DFT results

Formula, Case, Functional, Remark, Quadrupole coupling C_Q of ¹⁷O [MHz]
amorphous InGaZnO4 of low density (5.24 g/cm³), "O atom (bonded to 2 In, 1 Ga and 1 Zn; 3.81 Å from the defect) at an O vacancy (charge +2; the missing O was bonded to 2 In and 2 Zn; nearest metals In at 2.4 Å, Zn at 2.4 Å, Zn at 2.5 Å, In at 2.7 Å and Ga at 3.4 Å)", LAK on r2SCAN geometries, such values missed their lab check; a learned potential made the glass, -2.37